DFT results

| compound | space group | theory | result |
|---|---|---|---|
| Sr₆PtAs₂N | P2₁/c | r²SCAN+rVV10 | zz component of the As electric-field-gradient tensor in its principal axis system -4.08 ×10²¹ V/m²; As-site field-gradient asymmetry parameter 0.91; modulus of the arsenic nuclear quadrupole coupling e²Qq/h 30.7 MHz; highest zero-field quadrupole resonance frequency of the As nuclei 17.3 MHz; zz component of the N electric-field-gradient tensor in its principal axis system -1.39 ×10²¹ V/m²; N-site field-gradient asymmetry parameter 0.85 |
| CaMg3Rh | P21/m | DFT (r2SCAN) | zz component of the Ca electric-field-gradient tensor in its principal axis system 2.82 ×10²¹ V/m²; Ca-site field-gradient asymmetry parameter 0.53; modulus of the calcium nuclear quadrupole coupling e²Qq/h 2.78 MHz; highest zero-field quadrupole resonance frequency of the Ca nuclei 0.579 MHz; zz component of the Rh electric-field-gradient tensor in its principal axis system 5.25 ×10²¹ V/m²; Rh-site field-gradient asymmetry parameter 0.97 |
| CeSeS | Immm | DFT (r2SCAN) | zz component of the Se electric-field-gradient tensor in its principal axis system 41.3 ×10²¹ V/m²; Se-site field-gradient asymmetry parameter 0.09; zz component of the S electric-field-gradient tensor in its principal axis system -1.08 ×10²¹ V/m²; S-site field-gradient asymmetry parameter 0.57; modulus of the sulfur nuclear quadrupole coupling e²Qq/h 1.81 MHz; highest zero-field quadrupole resonance frequency of the S nuclei 0.951 MHz |
| C₁₄H₁₈Ag₂I₄N₂ | P1̄ | r²SCAN+rVV10 | zz component of the Ag electric-field-gradient tensor in its principal axis system -1.42 ×10²¹ V/m²; Ag-site field-gradient asymmetry parameter 0.82; zz component of the N electric-field-gradient tensor in its principal axis system -1.80 ×10²¹ V/m²; N-site field-gradient asymmetry parameter 0.18; modulus of the nitrogen nuclear quadrupole coupling e²Qq/h 0.889 MHz; highest zero-field quadrupole resonance frequency of the N nuclei 0.708 MHz |
| Mn₂RhPt₉ | P4/mmm | DFT (r2SCAN) | zz component of the Mn electric-field-gradient tensor in its principal axis system 0.00 ×10²¹ V/m²; zz component of the Rh electric-field-gradient tensor in its principal axis system -2.19 ×10²¹ V/m²; Rh-site field-gradient asymmetry parameter 0.00 |
| MnFeZn | I4mm | DFT (r2SCAN) | zz component of the Mn electric-field-gradient tensor in its principal axis system -1.42 ×10²¹ V/m²; Mn-site field-gradient asymmetry parameter 0.00; modulus of the manganese nuclear quadrupole coupling e²Qq/h 11.3 MHz; highest zero-field quadrupole resonance frequency of the Mn nuclei 3.40 MHz; zz component of the Fe electric-field-gradient tensor in its principal axis system 0.43 ×10²¹ V/m²; Fe-site field-gradient asymmetry parameter 0.00 |
| LaSc₂Cu₄Al | R3̄m | DFT (r2SCAN) | zz component of the La electric-field-gradient tensor in its principal axis system -9.16 ×10²¹ V/m²; La-site field-gradient asymmetry parameter 0.00; modulus of the lanthanum nuclear quadrupole coupling e²Qq/h 45.6 MHz; highest zero-field quadrupole resonance frequency of the La nuclei 9.78 MHz; zz component of the Sc electric-field-gradient tensor in its principal axis system 4.20 ×10²¹ V/m²; Sc-site field-gradient asymmetry parameter 0.00 |
| KPb₂NpBr₈ | P2/m | r²SCAN+U | zz component of the K electric-field-gradient tensor in its principal axis system 0.50 ×10²¹ V/m²; K-site field-gradient asymmetry parameter 0.65; modulus of the potassium nuclear quadrupole coupling e²Qq/h 0.734 MHz; highest zero-field quadrupole resonance frequency of the K nuclei 0.392 MHz; zz component of the Pb electric-field-gradient tensor in its principal axis system -7.79 ×10²¹ V/m²; Pb-site field-gradient asymmetry parameter 0.43 |
| CsMnICl₂ | R3̄m | r²SCAN+U+rVV10 | zz component of the I electric-field-gradient tensor in its principal axis system 30.4 ×10²¹ V/m²; I-site field-gradient asymmetry parameter 0.04; modulus of the iodine nuclear quadrupole coupling e²Qq/h 506 MHz; highest zero-field quadrupole resonance frequency of the I nuclei 152 MHz; zz component of the Cl electric-field-gradient tensor in its principal axis system -5.78 ×10²¹ V/m²; Cl-site field-gradient asymmetry parameter 0.77 |
| Mo4Fe25 | I-43m | DFT (r2SCAN) | zz component of the Mo electric-field-gradient tensor in its principal axis system 1.41 ×10²¹ V/m²; Mo-site field-gradient asymmetry parameter 0.00; modulus of the molybdenum nuclear quadrupole coupling e²Qq/h 0.753 MHz; highest zero-field quadrupole resonance frequency of the Mo nuclei 0.226 MHz |
| KIn5Br6 | C2/m | r²SCAN+rVV10 | zz component of the K electric-field-gradient tensor in its principal axis system 0.24 ×10²¹ V/m²; K-site field-gradient asymmetry parameter 0.08; modulus of the potassium nuclear quadrupole coupling e²Qq/h 0.353 MHz; highest zero-field quadrupole resonance frequency of the K nuclei 0.177 MHz |
| BaFeF4 | Cmc21 | r²SCAN+U | zz component of the Ba electric-field-gradient tensor in its principal axis system 12.9 ×10²¹ V/m²; Ba-site field-gradient asymmetry parameter 0.45; modulus of the barium nuclear quadrupole coupling e²Qq/h 73.8 MHz; highest zero-field quadrupole resonance frequency of the Ba nuclei 38.1 MHz; zz component of the Fe electric-field-gradient tensor in its principal axis system 17.3 ×10²¹ V/m²; Fe-site field-gradient asymmetry parameter 0.12 |